Calculated properties

MS2 gives Sr2TiNbO6 in P4/mmm a density of states within about 0.2 eV of the Fermi energy of 0.201 states/eV per atom.

r²SCAN gives V2PAsS6 in Cm a density of states within about 0.2 eV of the Fermi energy of 0.473 states/eV per atom, a spin polarisation in the vicinity of the Fermi level of 99.84 % and a highest spin moment of any atom of 1.979 μB.

GGA-PBE gives GaCdLa2 in Amm2 a density of states within about 0.2 eV of the Fermi energy of 1.040 states/eV per atom and a ⟨vF⟩ of 2.463 10⁵ m/s.

r²SCAN gives ordered GaP0.5Sb0.5 in P3m1 a density of states within about 0.2 eV of the Fermi energy of 0.022 states/eV per atom.